{"formula": "Ag2Mo3O9(SeO3)", "sg": "P21/c", "xc": "r2SCAN with spin–orbit coupling", "valence-band spin splitting [meV]": 0.00, "valence-band spin-splitting coefficient α [eV Å]": 0.00, "SOC-induced conduction-band spin splitting [meV]": 0.00, "k-linear conduction-band spin-splitting coefficient [eV Å]": 0.00}
{"formula": "BaBiTe2F", "sg": "P4/nmm, tetragonal", "xc": "r2SCAN with spin–orbit coupling", "valence-band spin splitting [meV]": 0.00, "valence-band spin-splitting coefficient α [eV Å]": 0.00, "SOC-induced conduction-band spin splitting [meV]": 0.00, "k-linear conduction-band spin-splitting coefficient [eV Å]": 0.00}
{"formula": "CsAsP2O8", "sg": "R-3, rhombohedral", "xc": "r2SCAN with spin–orbit coupling", "valence-band spin splitting [meV]": 0.00, "valence-band spin-splitting coefficient α [eV Å]": 0.00, "SOC-induced conduction-band spin splitting [meV]": 0.00, "k-linear conduction-band spin-splitting coefficient [eV Å]": 0.00}
{"formula": "NaTl3W2O8", "sg": "P-3m1", "xc": "r2SCAN with spin–orbit coupling", "valence-band spin splitting [meV]": 0.00, "valence-band spin-splitting coefficient α [eV Å]": 0.00, "SOC-induced conduction-band spin splitting [meV]": 0.00, "k-linear conduction-band spin-splitting coefficient [eV Å]": 0.00}
{"formula": "ZnPtF6", "sg": "P-31c, trigonal", "xc": "r2SCAN with spin–orbit coupling", "valence-band spin splitting [meV]": 0.00, "valence-band spin-splitting coefficient α [eV Å]": 0.00, "SOC-induced conduction-band spin splitting [meV]": 0.00, "k-linear conduction-band spin-splitting coefficient [eV Å]": 0.00}
{"formula": "NaLa2SbO6", "sg": "R-3, rhombohedral", "xc": "r2SCAN with spin–orbit coupling", "valence-band spin splitting [meV]": 0.00, "valence-band spin-splitting coefficient α [eV Å]": 0.00, "SOC-induced conduction-band spin splitting [meV]": 0.00, "k-linear conduction-band spin-splitting coefficient [eV Å]": 0.00}
{"formula": "Li2TiS3", "sg": "C2/m, monoclinic", "xc": "r2SCAN with spin–orbit coupling", "valence-band spin splitting [meV]": 0.00, "valence-band spin-splitting coefficient α [eV Å]": 0.00, "SOC-induced conduction-band spin splitting [meV]": 0.00, "k-linear conduction-band spin-splitting coefficient [eV Å]": 0.00}
{"formula": "Fr2SeBr4Cl2", "sg": "I4/mmm, tetragonal", "xc": "r2SCAN with spin–orbit coupling", "valence-band spin splitting [meV]": 0.00, "valence-band spin-splitting coefficient α [eV Å]": 0.00, "SOC-induced conduction-band spin splitting [meV]": 0.00, "k-linear conduction-band spin-splitting coefficient [eV Å]": 0.00}
{"formula": "KAlPH", "sg": "P63mc, hexagonal", "xc": "r2SCAN with spin–orbit coupling", "valence-band spin splitting [meV]": 0.00, "SOC-induced conduction-band spin splitting [meV]": 0.00}
{"formula": "B2 CsI", "xc": "r2SCAN with spin–orbit coupling", "valence-band spin splitting [meV]": 0.00, "valence-band spin-splitting coefficient α [eV Å]": 0.00, "SOC-induced conduction-band spin splitting [meV]": 0.00, "k-linear conduction-band spin-splitting coefficient [eV Å]": 0.00}
{"formula": "SrCaHgAs2", "sg": "Cmc21", "xc": "r2SCAN with spin–orbit coupling", "valence-band spin splitting [meV]": 0.00, "valence-band spin-splitting coefficient α [eV Å]": 0.18, "SOC-induced conduction-band spin splitting [meV]": 0.00, "k-linear conduction-band spin-splitting coefficient [eV Å]": 0.23}
{"formula": "kyawthuite (BiSbO4)", "sg": "C2/c", "xc": "r2SCAN with spin–orbit coupling", "valence-band spin splitting [meV]": 0.00, "valence-band spin-splitting coefficient α [eV Å]": 0.00, "SOC-induced conduction-band spin splitting [meV]": 0.00, "k-linear conduction-band spin-splitting coefficient [eV Å]": 0.00}
{"formula": "SrZn2F6", "sg": "P-31m, trigonal", "xc": "r2SCAN with spin–orbit coupling", "valence-band spin splitting [meV]": 0.00, "valence-band spin-splitting coefficient α [eV Å]": 0.00, "SOC-induced conduction-band spin splitting [meV]": 0.00, "k-linear conduction-band spin-splitting coefficient [eV Å]": 0.00}
{"formula": "ZnAlF5", "sg": "Immm, orthorhombic", "xc": "r2SCAN with spin–orbit coupling", "valence-band spin splitting [meV]": 0.00, "valence-band spin-splitting coefficient α [eV Å]": 0.00, "SOC-induced conduction-band spin splitting [meV]": 0.00, "k-linear conduction-band spin-splitting coefficient [eV Å]": 0.00}
{"formula": "Ce2TaNbN6", "sg": "P21/c, monoclinic", "xc": "r2SCAN with spin–orbit coupling", "valence-band spin splitting [meV]": 0.00, "valence-band spin-splitting coefficient α [eV Å]": 0.00, "SOC-induced conduction-band spin splitting [meV]": 0.00, "k-linear conduction-band spin-splitting coefficient [eV Å]": 0.00}
{"formula": "C4H4CuN3O3", "sg": "Pnma, orthorhombic", "xc": "r2SCAN with spin–orbit coupling", "valence-band spin splitting [meV]": 0.00, "valence-band spin-splitting coefficient α [eV Å]": 0.00, "SOC-induced conduction-band spin splitting [meV]": 0.00, "k-linear conduction-band spin-splitting coefficient [eV Å]": 0.00}
{"formula": "Ca3GaP3", "sg": "Cmce, orthorhombic", "xc": "r2SCAN with spin–orbit coupling", "valence-band spin splitting [meV]": 0.00, "valence-band spin-splitting coefficient α [eV Å]": 0.00, "SOC-induced conduction-band spin splitting [meV]": 0.00, "k-linear conduction-band spin-splitting coefficient [eV Å]": 0.00}
{"formula": "Au2GeS3", "sg": "Cmc21, orthorhombic", "xc": "r2SCAN with spin–orbit coupling", "valence-band spin splitting [meV]": 0.00, "SOC-induced conduction-band spin splitting [meV]": 6}
{"formula": "Ca6As2PI3", "sg": "C2/m, monoclinic", "xc": "r2SCAN with spin–orbit coupling", "valence-band spin splitting [meV]": 0.00, "valence-band spin-splitting coefficient α [eV Å]": 0.00, "SOC-induced conduction-band spin splitting [meV]": 0.00, "k-linear conduction-band spin-splitting coefficient [eV Å]": 0.00}
{"formula": "TlBiPa2O8", "sg": "I-4", "xc": "r2SCAN with spin–orbit coupling", "valence-band spin splitting [meV]": 25, "SOC-induced conduction-band spin splitting [meV]": 0.00, "k-linear conduction-band spin-splitting coefficient [eV Å]": 0.09}
{"formula": "Y2Te3", "sg": "Fddd, orthorhombic", "xc": "r2SCAN with spin–orbit coupling", "valence-band spin splitting [meV]": 0.00, "valence-band spin-splitting coefficient α [eV Å]": 0.00, "SOC-induced conduction-band spin splitting [meV]": 0.00, "k-linear conduction-band spin-splitting coefficient [eV Å]": 0.00}
{"formula": "Pb3Cd3(BO3)4", "sg": "P63/m", "xc": "r2SCAN with spin–orbit coupling", "valence-band spin splitting [meV]": 0.00, "valence-band spin-splitting coefficient α [eV Å]": 0.00, "SOC-induced conduction-band spin splitting [meV]": 0.00, "k-linear conduction-band spin-splitting coefficient [eV Å]": 0.00}
{"formula": "C7H5I2O2Re", "sg": "C2/m, monoclinic", "xc": "r2SCAN with spin–orbit coupling", "valence-band spin splitting [meV]": 0.00, "valence-band spin-splitting coefficient α [eV Å]": 0.00, "SOC-induced conduction-band spin splitting [meV]": 0.00, "k-linear conduction-band spin-splitting coefficient [eV Å]": 0.00}
{"formula": "CsZnP3O9", "sg": "R3, rhombohedral", "xc": "r2SCAN with spin–orbit coupling", "valence-band spin splitting [meV]": 0.00, "SOC-induced conduction-band spin splitting [meV]": 0.00}
{"formula": "Cs2TiTeSe2", "sg": "Cmcm, orthorhombic", "xc": "r2SCAN with spin–orbit coupling", "valence-band spin splitting [meV]": 0.00, "valence-band spin-splitting coefficient α [eV Å]": 0.00, "SOC-induced conduction-band spin splitting [meV]": 0.00, "k-linear conduction-band spin-splitting coefficient [eV Å]": 0.00}
{"formula": "RbUO3F", "sg": "P21/m, monoclinic", "xc": "r2SCAN with spin–orbit coupling", "valence-band spin splitting [meV]": 0.00, "valence-band spin-splitting coefficient α [eV Å]": 0.00, "SOC-induced conduction-band spin splitting [meV]": 0.00, "k-linear conduction-band spin-splitting coefficient [eV Å]": 0.00}
{"formula": "Ga3AlSe4", "sg": "P63mc", "xc": "r2SCAN with spin–orbit coupling", "valence-band spin splitting [meV]": 0.00, "SOC-induced conduction-band spin splitting [meV]": 0.00, "k-linear conduction-band spin-splitting coefficient [eV Å]": 0.07}
{"formula": "CsYbBr3", "sg": "Pm-3m, cubic", "xc": "r2SCAN with spin–orbit coupling", "valence-band spin splitting [meV]": 0.00, "valence-band spin-splitting coefficient α [eV Å]": 0.00, "SOC-induced conduction-band spin splitting [meV]": 0.00, "k-linear conduction-band spin-splitting coefficient [eV Å]": 0.00}
{"formula": "AuGeP", "sg": "R3m, rhombohedral", "xc": "r2SCAN with spin–orbit coupling", "valence-band spin splitting [meV]": 0.00, "SOC-induced conduction-band spin splitting [meV]": 5}
{"formula": "Re3Se4Cl", "sg": "P-1", "xc": "r2SCAN with spin–orbit coupling", "valence-band spin splitting [meV]": 0.00, "valence-band spin-splitting coefficient α [eV Å]": 0.00, "SOC-induced conduction-band spin splitting [meV]": 0.00, "k-linear conduction-band spin-splitting coefficient [eV Å]": 0.00}
{"formula": "CsAg3Se2", "sg": "C2/m, monoclinic", "xc": "r2SCAN with spin–orbit coupling", "valence-band spin splitting [meV]": 0.00, "valence-band spin-splitting coefficient α [eV Å]": 0.00, "SOC-induced conduction-band spin splitting [meV]": 0.00, "k-linear conduction-band spin-splitting coefficient [eV Å]": 0.00}
{"formula": "C10H10Cl4N4Zn", "sg": "C2/c, monoclinic", "xc": "r2SCAN with spin–orbit coupling", "valence-band spin splitting [meV]": 0.00, "valence-band spin-splitting coefficient α [eV Å]": 0.00, "SOC-induced conduction-band spin splitting [meV]": 0.00, "k-linear conduction-band spin-splitting coefficient [eV Å]": 0.00}